Calculated properties

* bare Si(100), with buckled dimers (p(2×2)) versus amorphous Si2N2O with 1.7 NH2, 3.4 OH and 3.4 NH per nm², initial uptake of methylsilane with no inhibitor, precursor at 10 Pa: transition-state theory on r²SCAN+rVV10 (no better than guessing on published processes) (remark: this method missed its lab check on sticking probabilities; first steps on ideal surfaces, not a film's selectivity; one patch of a glass that a learned potential made; the slab has a lower form; this approach missed its lab check on selectivity; uptake on bare Si may be too low) log10 uptake rate ratio (bare Si to Si2N2O) at 400 °C 9.4, log10 uptake rate ratio (bare Si to Si2N2O) at 500 °C 8.1